DFT results

Compound, Space group, System, Method, Remark, ΔEf [eV]
monoclinic AlInPAs, Pm, "neutral In on the As site (In_As) (site 2 of 3), 24-site supercell, all Δμ = 0 relative to the elemental phases", PBE, -, 2.67
rhombohedral InBP2, R3m, "neutral In vacancy defect (Vac_In), 28-site supercell, all Δμ = 0 relative to the elemental phases", PBE, doubtful: it includes the strain energy of another functional's geometry, -0.89
WMoAl10, P312, "neutral Al vacancy (site 3 of 5), 48-atom cell, from the pure elements", PBEsol, doubtful, 2.03
SnSiO4, I41/amd, "neutral Si vacancy, 36-atom cell, from the pure elements", PBE, -, 14.02